## OH-terminated α-cristobalite SiO$_{2}$(101) with 4.9 single Si-OH groups per nm², band of the Si-O stretch of OH bonded to Si (mixed with the bend of OH bonded to Si; the lower in wavenumber of 2 such; one mode per cell) at the reacting site after the step O-H* + MoCl5 → O-MoCl4* + HCl, A$_{cell}$ = 1.6 nm²
rev-vdW-DF2 results
remark: not checked against measurements; the product may have lower forms
infrared intensity (per cell, field normal to the surface): 10 km/mol

## β-Si$_{3}$N$_{4}$(0001) (NH$_{2}$: 6.0 nm⁻², NH: 6.0 nm⁻²), band of the N-H stretch of hydrogen-bonded NH2 bonded to Hf and Si (one mode per cell) at the reacting site after the step N-H* + HfCl4 → N-HfCl3* + HCl, A$_{cell}$ = 1.5 nm²
PBEsol results
remark: not checked against measurements; the product may have lower forms; rough, from few k-points
infrared intensity (per cell, summed over both in-plane directions): 180 km/mol